Formula  Symmetry  System  Method  Static refractive index (independent-particle approximation with spin-orbit coupling)  Δn(ω→0) (IPA+SOC)
ordered Mg0.5Hg0.5Te  R3m, #160  gap: HSE06, wavelength: 589, thickness: 500  r2SCAN with spin-orbit coupling, by independent particles and with the shift to HSE06's gap, at long wavelengths  2.85  0.146
double perovskite BiYBa2O6  Fm-3m, #225  gap: HSE06, wavelength: 589, thickness: 500  r2SCAN with spin-orbit coupling, by independent particles and with the shift to HSE06's gap, at long wavelengths  2.01  0.000